Calculated properties

- amorphous InGaZnO4 of low density (5.24 g/cm³), 12 O atoms (those within 4 Å of the defect) at an O vacancy (charge 0; the missing O was bonded to 1 In, 2 Ga and 1 Zn; nearest metals Zn at 1.7 Å, Ga at 1.8 Å, Ga at 1.9 Å, In at 2.5 Å and Zn at 3.7 Å): r²SCAN (remark: not checked against measurements; a learned potential made the glass) mean O 1s ΔBE (initial state, same atoms, defective minus defect-free) 0.05 eV